Computed values

Calculations on TaRu2Cu (Fm-3m, No. 225) with DFT (LDA) yield a density of states within about 0.2 eV of the Fermi level of 1.181 states/eV per atom and a mean Fermi velocity of 3.165 10⁵ m/s.